First-principles data

According to DFT (r2SCAN), a vacancy of O next to a vacancy of O in β-Ga2O3 in C2/m (charge 0, on the O site with 3 Ga at 1.84 to 1.94 Å, atom: Ga with 5 O at 1.89 to 2.03 Å, 2.1 Å from the defect) (remark: the vacancy's electrons may be shared out unevenly) has a net Bader charge on Ga in the ground state of 1.88 e and a Bader charge difference Δq of Ga (defective minus pristine crystal) of -0.12 e.
At the DFT (r2SCAN) level, the Mg<sub>Zn</sub>-O<sub>i</sub> complex in ZnGaInO<sub>4</sub> in P2/m (Ga and Zn ordered in rows, charge -2, atom: Ga with 5 O at 1.87 to 1.99 Å, 1.9 Å from the defect) shows a net Bader charge on Ga in the ground state of 1.91 e and a Bader charge difference Δq of Ga (defective minus pristine crystal) of -0.02 e.
According to DFT (r2SCAN), the V<sub>As</sub>-V<sub>Ga</sub> complex in GaAs (charge state -2) has a mean Bader charge per atom for 2 Ga atoms lying 2.7 Å from the defect center of 0.46 e, a mean Bader charge per atom for 3 As atoms lying 2.8 Å from the defect center of -0.53 e, a q<sub>Bader</sub>(Ga) for one atom 3.4 Å from the defect center of 0.60 e, a mean Bader charge per atom for 2 As atoms lying 3.9 Å from the defect center of -0.65 e, a mean Bader charge per atom for 6 Ga atoms lying 4.1 Å from the defect center of 0.63 e and a mean Bader charge per atom for 3 Ga atoms lying 4.9 Å from the defect center of 0.64 e.
According to r2SCAN on r2SCAN+rVV10 geometries, a Ga atom (bonded to 3 C, and to O of the surface) of intact adsorbed GaEt3 on 0.25 ML O(fcc)/Ir(111)-(2×2) (surface coverage 0.98 nm⁻²) (remark: at best metastable, as a reacted form is lower) has a net Bader charge of the gallium atom in the ground state of 1.32 e, a QTAIM charge of Ga in the presence of the core hole, including the hole's charge of 1.58 e and a number of electrons gained by the adsorbate on core-hole formation from Bader analysis, which overestimates the charge transfer of 0.46.
According to DFT (r2SCAN), the As<sub>N</sub>-V<sub>N</sub> complex in GaN (charge state -1) has a mean Bader charge per atom for 2 Ga atoms lying 3.4 Å from the defect center of 1.40 e, a q<sub>Bader</sub>(N) for one atom 4.1 Å from the defect center of -1.62 e, a mean Bader charge per atom for 2 N atoms lying 4.2 Å from the defect center of -1.61 e and a mean Bader charge per atom for 2 N atoms lying 4.4 Å from the defect center of -1.60 e.
At the DFT (r2SCAN) level, a vacancy of P in zinc-blende GaP in F-43m (charge +1, atom: Ga with 3 P at 2.38 to 2.44 Å, 2.1 Å from the defect) (remark: the vacancy's electrons may be shared out unevenly) shows a net Bader charge on Ga in the ground state of 0.52 e and a Bader charge difference Δq of Ga (defective minus pristine crystal) of -0.28 e.
At the r2SCAN on r2SCAN+rVV10 geometries level, a Ga atom (in C4H10Ga; bonded to 2 C, and to 2 O of the surface) of the adsorbed product of the step O-H* + GaEt3 → O-GaEt2* + C2H6 on α-cristobalite SiO2(101) with 4.9 single silanols per nm² (coverage 0.61 per nm²) (remark: the product may have lower forms) shows a net Bader charge of the gallium atom in the ground state of 1.44 e, a QTAIM charge of Ga in the presence of the core hole, including the hole's charge of 1.73 e and a number of electrons gained by the adsorbate on core-hole formation from Bader analysis, which overestimates the charge transfer of 0.20.